{"formula": "missing O atom with F added, near the boundary of amorphous HfO2 on amorphous In2O3", "case": "at a depth of 1.3 Å in amorphous In2O3 from interface 1", "xc": "DFT-r2SCAN", "remark": "one site in one model; shallow levels aren't counted", "stable charge state across the a-In2O3 band gap [e]": 1}